First-principles data

compound  case  functional  remark  reaction energy for chemisorption from the gas, with reaction at the surface (negative = exothermic) [eV]
WCl6/TiN(100) adsorption system with a bare substrate  coverage 0.86 per nm², reacted: split into WCl4 (on N and Ti) and 2 × Cl (on Ti), 2 W-Cl bonds opened  vdW-DF2  the same calculation in r2SCAN+rVV10 missed its lab check; other products may be lower  -5.72
Hf(NMe2)4 adsorbed on Ge(100)-(2×1), with one OH and one H on each dimer, and every OH on the same side of the row  coverage 0.78 per nm², reacted: HfC8H26N4O (with H2O from the surface, on Ge and O)  r2SCAN+rVV10  not checked against measurements; other products may be lower  -2.71
MoOCl4/a-HfO2 with 6.7 surface OH groups per nm²  coverage 0.84 per nm², reacted: split into MoOCl3 (on O) and Cl (on Hf), 1 Mo-Cl bond opened  rev-vdW-DF2//r2SCAN+rVV10  not checked against measurements; one small patch, and a learned potential made the glass; other products may be lower  -1.96
SOCl2 adsorbed on Ru(0001)-(2×2)-O with 0.25 ML O in hcp hollows  coverage 0.99 per nm², reacted: split into SO (on Ru) and 2 × Cl (on Ru), 2 S-Cl bonds opened  vdW-DF2  not checked against measurements; other products may be lower  -4.01
butanal adsorbed on dried amorphous SiO2, with strained, exposed Si and 1.4 free OH per nm²  coverage 0.69 per nm², reacted: its O on 1 Si, 1 of its C on 1 O, inserted into a surface bond, and in the surface 1 Si-O bond opened  HSE06-D3//r2SCAN+rVV10  the same calculation in r2SCAN+rVV10 missed its lab check; one small patch, and a learned potential made the glass; the surface is metastable, as it has a lower form; other products may be lower  -2.52
distorted cubic TaN(100), bare, with adsorbed SF6  coverage 0.65 per nm², reacted: split into SF2 (on Ta) and 4 × F (on Ta), 4 S-F bonds opened  rev-vdW-DF2  the same calculation in r2SCAN+rVV10 missed its lab check; the thin slab distorts; the surface is metastable, as it has a lower form  -10.94
acetylacetone (enol) adsorbed on Si(111), with one H on each top Si atom  coverage 0.87 per nm², reacted: C5H9O2 (with H from the surface, on Si)  r2SCAN+rVV10  not checked against measurements; other products may be lower  -1.09
NO adsorbed on bare RuAl(110)  coverage 1.00 per nm², reacted: split into N (on Al and Ru) and O (on Al and Ru), 1 N-O bond opened  rev-vdW-DF2  the same calculation in r2SCAN+rVV10 missed its lab check; other products may be lower  -4.90